MnAl5Cd in Ama2 was studied in PET-OMat-S (machine-learned potential), where its bulk elastic modulus equals 81 GPa.
Within TM, SnSi6 in C2/m is found to have a computed E_gap (HOMO-LUMO) of 0.000 eV.
Within vdW-DF2, Sc3Rh2PdGa3 in P-62m (remark: doubtful: it includes the strain energy of another functional's geometry) is found to have a formation energy from the elements of -0.74 eV per atom.
The Vac_Ac[0] defect in AcOCl in P4/nmm (24 atoms per supercell, pure elements as reference) was studied in PBEsol, where its energy of formation equals 13.68 eV.
Within r2SCAN, the Sb_Zn defect (site 3 of 3) in Mg2HgZn3S6 in Cm (1 of 9 replaced) is found to have a unit-cell parameter a of 14.59 Å, a length of lattice vector b of 3.978 Å, a c of 9.516 Å, an average of the 4 shortest interatomic distances from the doping site of 2.763 Å and a ΔV/V (per-atom volumes) of 2.686 %.
Within rVV10, Ag substituting for Mg (6-fold site) in CaMg4Rh in Pmma (1 in 16) is found to have a near-Fermi-level density of states (DOS, window half-width ≈ 0.4 eV) of 0.515 states/eV per atom.
Co2Ag2Cu3 in C2/m was studied in MACE-MPA-0 (machine-learned potential) (remark: without LO-TO splitting), where its highest optical phonon frequency at Γ equals 214 cm^-1.
a (001)-oriented scheelite-type RbReO4 surface (thickness t = 13.0 Å) was studied in AM05, where its IP equals 7.31 eV.
Within r2SCAN, a (10-10) film of CrRh2 (about 12 Å thick, with Pd for the outermost Rh) is found to have a near-Fermi-level density of states (DOS, window half-width ≈ 0.2 eV) of 1.011 states/eV per atom, a spin polarisation of the electronic states near the Fermi level of 49.19 % and a maximum spin magnetic moment on a single atom of 3.452 μB.
The (100) surface of Mg2Pd2In3 in C2/m (4.6 Å film) was studied in r2SCAN+SOC (remark: doubtful: it includes the strain energy of another functional's geometry), where its surface energy equals 0.96 J/m2.
Within PBEsol, CuAgIn4As2Te4 in C222 (remark: doubtful: it relaxed to a cell whose proportions differ from the given one's by over 8%) is found to have a formation energy from the elements of -0.21 eV per atom.
a (10-11)-oriented MgMn2F6 surface in R-3 (thickness t = 9.2 Å) was studied in PBEsol, where its IP equals 5.51 eV.
The Ga_Na[0] defect (12-fold site) in Na5GaGe2 in P2_1/m (calculated in a cell of 32 atoms) was studied in HSE06, where its computed E_gap (HOMO-LUMO) equals 0.133 eV.
Within r2SCAN, the Vac_Ir[0] defect (site 2 of 3) in Mo2Ir5Pt in Amm2 (calculated in a cell of 32 atoms) is found to have an avg. 1NN radial relaxation around the defect (+ outward, − inward) of -0.039 Å and a maximum atomic displacement in the host lattice of 0.110 Å.
Within HSE06, the Al_Ge defect (9-fold site) in Sc3Pd2Ge4 in C2/m (1 of 12 replaced) is found to have an energy of substitution of 0.28 eV.
a (100)-oriented FeIr2Ni surface in I-4m2 (thickness t = 7.3 Å) was studied in PBEsol, where its total magnetic moment per atom equals 0.85 μB per atom.
The Ca_Ta defect in M'-type YTaO4 (1 of 4 replaced) was studied in r2SCAN, where its total spin magnetic moment of the cell equals 3 μB.
The Vac_In[0] defect (site 2 of 2) in InAl2Sb3 in Pm (24 atoms per supercell, pure elements as reference) was studied in SCAN (remark: doubtful: it includes the strain energy of another functional's geometry), where its energy of formation equals 2.72 eV.
Within PBEsol, the Vac_Sn[0] defect in Hf6RhSn2 in P-62m (calculated in a cell of 27 atoms) is found to have a near-Fermi-level density of states (DOS, window half-width ≈ 0.4 eV) of 0.895 states/eV per atom.
Within r2SCAN, SrNi4P2 in P42/mnm is found to have a computed band gap of 0.00 eV.
Within PBEsol, Ge substituting for W (5-fold site) in La2W2O9 in P-1 (1 in 4) (remark: doubtful: the cell isn't fully relaxed) is found to have an energy of substitution of 6.14 eV.
Within OFR2, the Vac_Rh[0] defect in Sr2Rh3Pt in R-3m (calculated in a cell of 24 atoms) is found to have a near-Fermi-level density of states (DOS, window half-width ≈ 0.4 eV) of 0.823 states/eV per atom.
a (100)-oriented Cd2STe surface in Pmn2_1 (thickness t = 6.5 Å) was studied in Stillinger-Weber (force field), where its surface energy equals 0.70 J/m2.
Within r2SCAN-L, the Ta_Sc defect in ScPt2Si2 in P4/nmm (1 of 8 replaced) is found to have a near-Fermi-level density of states (DOS, window half-width ≈ 0.4 eV) of 0.394 states/eV per atom.